Ca2DySi3 in Pnma, (610) surface by r2SCAN => work function 3.5 eV
B2 Ba1 Ru2(1 1 0) surface in Fddd by r2SCAN => work function 3.4 eV
γ-ZrH in P42/mmc, (102) surface by r²SCAN+rVV10 => work function 3.3 eV
Cu2Sb in P4/nmm, (001) surface by PBE => work function 4.4 eV